NaCaI₃ (space group #62) by PBE0@PBE => theoretical band gap 5.42 eV
γ-Ge3N4 (space group Fd-3m) by HSE06@PBE => theoretical band gap 3.35 eV